DFT results

Ba<sub>2</sub>TiSnO<sub>6</sub> [P4mm]; r2SCAN; calculated direct gap E<sub>g</sub>,dir: 3.278 eV
NaNd<sub>4</sub>Fe<sub>10</sub>As<sub>10</sub> [I4/m]; PBE; atomic volume: 16.6 Å3/atom
Pb<sub>2</sub>HfTiO<sub>6</sub> [I4/m], ε<sub>biax</sub> = +1.6% in the (001) plane; HSE06; calculated band gap: 3.47 eV
PbSiCSn [P3m1], under 4 GPa; rev-vdW-DF2; a-axis lattice constant: 3.237 Å; unit-cell parameter c: 25.47 Å; calculated density: 7.888 g/cm^3; mean NN distance: 2.406 Å; d<sub>min</sub>(C–first shell): 1.928 Å; longest center-to-vertex distance in the C coordination polyhedron: 2.187 Å
NaCl-type neodymium monosulfide; LDA; electronic DOS in a window of about ±0.2 eV centered on the Fermi energy: 2.176 states/eV per atom; average electron speed at the Fermi level: 1.046 10⁵ m/s; spin polarisation near the Fermi level: 90.30 %; maximum local spin moment: 3.825 μB
cadmium(II) telluride (CdTe); r2SCANh; calculated direct gap E<sub>g</sub>,dir: 1.793 eV [experiment: band gap = 1.44 eV (β, 300 K)]
Mg<sub>2</sub>ZnO<sub>3</sub> [P-3m1], -0.8% uniaxial deformation along [0001]; PBEsol; directionally averaged hole effective mass (harmonic mean): 1.071 mₑ; strain-induced change in total energy: 0.573 meV atom⁻¹; axial stress under uniaxial loading (tensile positive): -2.332 GPa
hexagonal WO3 [P6/mmm], -1% biaxial strain in the (10-10) plane; PBE; calculated direct gap E<sub>g</sub>,dir: 1.449 eV [experiment: unstrained WO3 (P21/c): smallest direct gap = 3.5 eV (direct optical gap, photoelectrochemical)]
In4P2AsSb [P-4m2], +0.75% biaxial strain in the (001) plane; PBE+D3(BJ); wavenumber of the lowest-lying optical phonon at the Brillouin zone centre (negative if imaginary): 51.95 1/cm
TiGeO<sub>4</sub> [Cmmm], under 2.5 GPa; PBEsol (remark: doubtful); one-third of the trace of the high-frequency dielectric tensor: 5.941
magnesium metasilicate (MgSiO<sub>3</sub>) [C2/m], ε<sub>biax</sub> = +3% in the (100) plane; LDA; average of the two in-plane principal stresses (tension taken as positive): 9.951 GPa
LiMn<sub>4</sub>Co<sub>3</sub>O<sub>12</sub> [Im-3]; PBE+U; net magnetic moment μ: 1.00 μ_B/atom